GaAl4N2P3 (R3m) (-0.8% biaxial strain in the (10-10) plane) was studied in HSE, where its calculated VBM–CBM gap equals 0.49 eV.

Within r²SCAN, Zr6FeCd5 (Immm, #71) is found to have a volume per atom of 20.6 Å³/atom.

Hf3Ti2O10 (R-3m, #166) was studied in TM (remark: doubtful: it includes the strain energy of another functional's geometry), where its E_f equals -3.30 eV per atom.

TiCuAl (Imma) was studied in GGA-PBEsol, where its volume per atom equals 14.2 Å³/atom.

Within r²SCAN, PbZn7O8 (P3m1, #156) is found to have an E_f of -1.54 eV per atom.

Within HSE, Rb2FeSe2O6 (R-3m, #166) (on the lattice of K2FeSe2O6) is found to have a net magnetic moment μ of 0.36 Bohr magnetons per atom.

C10H4Sb2S2 (P21/c) was studied in r2SCAN+SOC, where its calculated VBM–CBM gap equals 0.00 eV.

AgCuSe (copper silver selenide) (P63/mmc, #194) was studied in GGA-PBEsol, where its N(E) within ~0.2 eV of EF equals 0.043 states/eV per atom, its c11 equals 124.4 GPa, its c12 equals 137.2 GPa, its c13 equals 65.53 GPa, its c33 equals 63.05 GPa and its c44 equals -2.66 GPa.

C2H6Te2 (P212121, #19) was studied in LC-ωPBE, where its calculated VBM–CBM gap equals 8.16 eV.

Ti4MoRh3 (P4/mmm, #123) was studied in PET-OMat-S (machine-learned potential), where its B0 equals 177 GPa.

NbMo2SiN2 (P4mm, #99) was studied in AM05, where its N(E) within ~0.2 eV of EF equals 0.739 states/eV per atom.

Hf3Sc3CoSb2 (P-62m, #189) was studied in HSE, where its calculated VBM–CBM gap equals 0.00 eV.